Task: estimate the DFT (r2SCAN) result for Gd2CoGe2 [C2/m].
Answer: electrons per atom (filled shells, Ge 4s) 1.4, band centre from the Fermi level (filled shells, Ge 4s) -8.75 eV, electrons per atom (filled shells, Ge 4p) 3.0 and band centre from the Fermi level (filled shells, Ge 4p) -2.66 eV